First-principles data

Within r2SCAN+rVV10, the (01-12) surface of Si3Te2S in P-3m1 (remark: perhaps lowered by a distortion) is found to have a surface energy σ of 0.32 J/m2.
The (151) surface plane of orthorhombic Mn₃Al₂B₂ in Cmmm, orthorhombic was studied in r2SCAN, where its surface energy σ equals 2.06 J/m2.
The (100) surface plane of manganese metagermanate perovskite was studied in r2SCAN, where its surface energy σ equals 1.23 J/m2.
Within r2SCAN+rVV10, the (10-13) surface plane of trigonal BiInTe in P-3m1, trigonal (remark: perhaps lowered by a distortion) is found to have a surface energy σ of 0.48 J/m2.
The (001) surface plane of stannite-type Cu₂CdSiTe₄ was studied in r2SCAN (remark: may be polar), where its surface energy σ equals 0.84 J/m2.
Within r2SCAN, the (010) surface plane of orthorhombic CaB₂C₆ in Fmm2, orthorhombic (remark: may be polar) is found to have a surface energy σ of 1.09 J/m2.
The (010) surface of CeHf7O16 in P1 was studied in r2SCAN, where its surface energy σ equals 1.30 J/m2.
Within r2SCAN, the (30-32) surface plane of hexagonal DyPdIn in P-62m, hexagonal is found to have a surface energy σ of 1.20 J/m2.
Within r2SCAN, the (110) surface plane of orthorhombic ScCuAl in Amm2, orthorhombic is found to have a surface energy σ of 1.51 J/m2.
Within r2SCAN+rVV10, the (011) surface of Zn(OH)2 in P212121 is found to have a surface energy σ of 0.73 J/m2.
The (10-11) surface plane of rhombohedral KScTe₂ in R-3m, rhombohedral was studied in r2SCAN, where its surface energy σ equals 0.38 J/m2.
The (11-1) surface plane of monoclinic TiV₅ in C2/m, monoclinic was studied in PBEsol, where its surface energy σ equals 2.60 J/m2.
Within r2SCAN, the (112) surface plane of tetragonal Fe₂MnAl in I4/mmm, tetragonal is found to have a surface energy σ of 1.90 J/m2.
The (001) surface plane of tetragonal TaCo₄Be₃ in P4/mmm, tetragonal (non-spin-polarized) was studied in r2SCAN, where its surface energy σ equals 2.94 J/m2.
The (111) surface plane of monoclinic BaW₂O₆ in C2/m, monoclinic was studied in r2SCAN, where its surface energy σ equals 0.63 J/m2.
Within r2SCAN, the (114) surface plane of orthorhombic HfTa₂B₄ in Immm, orthorhombic is found to have a surface energy σ of 3.40 J/m2.
The (100) surface plane of cubic Hf₂NbIn in Fm-3m, cubic was studied in r2SCAN, where its surface energy σ equals 1.98 J/m2.
The (20-21) surface plane of hexagonal La₂RhSi₃ in P6/mmm, hexagonal was studied in r2SCAN, where its surface energy σ equals 1.17 J/m2.
Within r2SCAN, the (110) surface plane of cubic Ta₆Co₁₆Si₇ in Fm-3m, cubic is found to have a surface energy σ of 2.64 J/m2.
The (100) surface of δ′-SrSiO3 in P21/c was studied in r2SCAN, where its surface energy σ equals 0.85 J/m2.
Within r2SCAN, the (001) surface of Y2MnS4 in Cmc21 is found to have a surface energy σ of 0.71 J/m2.
The (11-1) surface plane of monoclinic GeMoO₄ in C2/m, monoclinic was studied in r2SCAN, where its surface energy σ equals 0.94 J/m2.
Within r2SCAN+rVV10, the (20-1) surface of Ba2Bi2O2Te3 in C2/m is found to have a surface energy σ of 0.35 J/m2.
Within r2SCAN+rVV10, the (10-11) surface plane of trigonal SrMg₅P₄ in P-3m1, trigonal is found to have a surface energy σ of 0.86 J/m2.
Within r2SCAN, the (10-13) surface plane of hexagonal ZnMoN₂ in P6₃mc, hexagonal is found to have a surface energy σ of 2.22 J/m2.
Within r2SCAN, the (011) surface plane of orthorhombic Y₃Cu₉Al₂ in Immm, orthorhombic is found to have a surface energy σ of 1.35 J/m2.
Within r2SCAN, the (201) surface plane of orthorhombic CoTeO₃ (cobalt tellurite) in Pbca, orthorhombic is found to have a surface energy σ of 0.48 J/m2.
Within r2SCAN, the (100) surface plane of tetragonal Na₂Zn₂O₃ in P4₃2₁2, tetragonal is found to have a surface energy σ of 0.83 J/m2.
The (11-20) surface plane of rhombohedral Ba₃Bi₂O₈ in R-3m, rhombohedral was studied in r2SCAN, where its surface energy σ equals 0.55 J/m2.
The (112) surface plane of tetragonal diiron boride in I4/mcm, tetragonal was studied in r2SCAN, where its surface energy σ equals 2.63 J/m2.
Within r2SCAN, the (100) surface plane of cubic ZrRhSb in F-43m, cubic is found to have a surface energy σ of 1.78 J/m2.
Within r2SCAN, the (001) surface of TiVB2 in Amm2 is found to have a surface energy σ of 2.93 J/m2.